[rev-vdW-DF2//r2SCAN+rVV10] H₂O on AlN(0001) with 0.75 F per top Al atom, molecular adsorption, coverage 1.00 nm⁻² (remark: not checked against measurements; the slab has an unscreened polarization field; a bond of the surface opens): ΔE_ads (negative means binding) = -2.04 eV
[r²SCAN] cubic BN [F4̄3m, #216], As_N, charge state +2 (remark: rough, as its electronic state depends on the k-points): As-B bond length (3 nearest B atoms) = 1.84 Å, As–B distance (4th nearest B atom) = 2.06 Å
[HSE06 ΔSCF on r2SCAN+rVV10 geometries] hydroxylated α-cristobalite SiO₂(101) (single silanols, 4.9 OH/nm²), Ga atom (in CH4GaO; bonded to O and C, and to 2 O of the surface) of the adsorbed product of the step O-GaMe2* + H2O → O-GaMe(OH)* + CH4 (earlier: GaMe3 binds at O-H and loses Me as CH4), adsorbed at a surface density of 0.61 × 10¹⁴ per cm² (remark: not checked against measurements; the product may have lower forms): Ga 2p3/2 core-level shift (CLS) from gallium coordinated to 3 C in an isolated GaMe3 molecule = 0.57 eV
[ωB97M-V//ωB97X-D3(BJ)] dissociative electron ionisation of an isolated PbBr₃ molecule giving neutral PbBr₂, Br⁺ and 2 outgoing electrons (remark: not checked against measurements): reaction threshold energy from thermochemistry at 0 K = 12.48 eV
[DD-r2SCAN + one-dimensional multiphonon theory with HSE06 coupling] monoclinic ZnGaInO₄ [P2/m, #10], Vac_O–N_O center, cation-ordered cell, pair of O sites: 2 Ga + 2 Zn neighbours, average bond length 1.99 Å, and 2 Ga + 2 Zn neighbours, average bond length 1.99 Å, M = 1 μB at charge +2, M = 0 μB at charge +1, metastable structure in charge state +2 (remark: the pair isn't bound at some charges; other routes probably dominate; depends on where the coupling is taken; such values missed their lab check badly, and real capture can be far faster): direct MPE electron capture cross section at 300 K (initial charge +2) = 1.7e-23 cm²
[r²SCAN] amorphous 1:1:2 indium-gallium-zinc oxide, O atom (neighbours Zn at 1.96 Å (which has 4 O), In at 2.17 Å (4 O), In at 2.18 Å (6 O), In at 2.22 Å (5 O); 2.86 Å from the defect) at an O vacancy holding one H (charge +1; as H on metal; the missing O was bonded to 2 In and 2 Zn; nearest metals Zn at 1.9 Å, In at 2.1 Å, In at 2.5 Å, Zn at 3.0 Å and Ga at 3.4 Å) (remark: not checked against measurements; a learned potential made the glass; without the cell's charged background, about 0.2 eV higher per unit of positive charge; with the core hole its sign may differ): initial-state ΔBE(O 1s) vs. the O mean in the defect-free film = 0.57 eV, initial-state O 1s core-level shift (CLS) from the same atom's binding energy in the pristine structure = 0.32 eV
[detailed balance with unit sticking on optB88-vdW//rev-vdW-DF2] CH₄ on the mixed aluminum/scandium-terminated Al₃Sc (111) surface (remark: the same calculation in rev-vdW-DF2 missed its lab check on binding energies): log10 of the desorption rate constant in s⁻¹ at 200 °C = 11.2, log10 of the desorption rate constant in s⁻¹ at 300 °C = 11.5, log10 of the desorption rate constant in s⁻¹ at 400 °C = 11.6
[transition-state theory on optB88-vdW//r2SCAN+rVV10] a-HfO₂ with an OH site density of 6.7 sites/nm², reaction O-H* + HfCp(OMe)3 → O-Hf(OMe)3* + CpH (HfCp(OMe)3 = (cyclopentadienyl)trimethoxohafnium) at a full inhibitor layer of bis(dimethylamino)dimethylsilane (bound by SiMe2(NMe2)2 + H* → SiC4H12N* + C2H7N; 1.7 per nm²), less one molecule per cell,, in-plane cell area 1.19 nm², pressure of the gas 10 Pa (remark: not checked against measurements; a higher saddle may lie on the way; one patch of a glass that a learned potential made; with estimated vibrations): log10 of the first-order rate constant for reaction of the adsorbed species, in s⁻¹, at 250 °C = 3.7
[PBE0-D3(BJ)/SMD//B3LYP-D4] aqueous reaction of the HF₂⁻ ion with Hf(OH)₃-NHHf(OH)₃ (a model cluster for the oxidised surface of hafnium nitride) that breaks the Hf–N bond, microsolvated by 3 extra waters, 1 mol/L etchant, metal binds the entering ligand first (remark: this method missed its lab check; the change with temperature is unreliable; the metal has fewer neighbors than in many solids, so may react far more easily than its film; the metal may hold too few waters; ωB97M-V's barriers on metals are below measured ones; forms with a further bridge, which can be much lower, were left out): log10 of the Eyring rate constant per bond (s⁻¹) at 80 °C and 1 M etchant = -0.1
[PBE0-D3(BJ)] gaseous [GaCl2(OMe)]2: dipole moment = 0.01 D, HOMO level = -9.14 eV, calculated frontier orbital energy gap = 7.67 eV, ZPE = 240.3 kJ/mol, standard molar entropy S°_m(298 K) = 538 J/(mol K), strongest IR band position (harmonic) = 1069 1/cm
[B2GP-PLYP-D3(BJ)//ωB97X-D3(BJ)] gas-phase DEA reaction LuH₃ + e⁻ → LuH₂⁻ + H (remark: not checked against measurements): reaction threshold energy from thermochemistry at 0 K = 2.10 eV
[DD-RSH-CAM] paratellurite (TeO₂), Ta_Te (remark: spin-orbit coupling matters here, and is left out; less sure for a partly filled d or f shell; the host's gap may be too wide; this method missed its lab check): (+1/−1) charge transition level above the VBM = 2.91 eV, (+1/−1) charge transition level below the CBM = 2.02 eV
[transition-state theory on rev-vdW-DF2//r2SCAN+rVV10] amorphous Si3N4 with 4.3 NH2 and 4.3 NH per nm², reaction [C5H7O2]* + Mo(NMe2)4 → NMe2* + [C5H7O2]Mo(NMe2)3 (Mo(NMe2)4 = tetrakis(dimethylamido)molybdenum) at a full inhibitor layer of acetylacetone (enol) (bound by Hacac + NH2* → C5H7O2* + NH3; 3.4 per nm²), less one molecule per cell,, 1.16 nm² cell, gas at 10 Pa (remark: not checked against measurements; from a constrained structure, not a true saddle; its edge-sharing tetrahedra may be unusually reactive; one patch of a glass that a learned potential made; the final products' energy is unknown; the slab has a lower form; with estimated vibrations): log10 of the net rate per site in s⁻¹ at 150 °C, ignoring competing reactions = -40.7, log10 of the net rate per site in s⁻¹ at 250 °C, ignoring competing reactions = -33.5, log10 of the net rate per site in s⁻¹ at 350 °C, ignoring competing reactions = -28.5
[r2SCAN+rVV10] Si₂N₂O in non-crystalline form, reaction Si-N + H2 → Si-H + H-N of one molecule with one Si-N bond, mean value for 3 representative bonds (remark: this method missed its lab check on reaction energies; a learned potential made the glass; at some sites the attacked bond doesn't fully break): Δ_rE relative to the infinitely separated molecule and glass, negative if exoergic = 1.85 eV
[r2SCAN on HSE06 geometries] 4H-SiC, N_C–B_C center, 4H polytype, charge +1, spin 1/2, on the hexagonal site of C and the quasi-cubic site of C, about C1 symmetry, nucleus: B with 4 Si at 1.92 to 2.00 Å, part of the defect and with the most spin: e²qQ/h for ¹¹B = 1.70 MHz, local spin population from Voronoi analysis = 0.290 electrons
[ωB97M-V//PBE0-D3(BJ)] gas-phase reaction TiCp(NMe2)3 + HF → TiF(NMe2)3 + CpH (remark: not checked against measurements; the barrier from the reactants' complex may be much higher): single-step enthalpy barrier at 298 K from separated reactants = 44.4 kJ/mol, Gibbs free energy of activation at 298 K and 1 bar (one step, relative to separated reactants) = 89 kJ/mol, Gibbs free energy of activation at 500 K and 1 bar (one step, relative to separated reactants) = 120 kJ/mol, Gibbs free energy of activation at 700 K and 1 bar (one step, relative to separated reactants) = 151 kJ/mol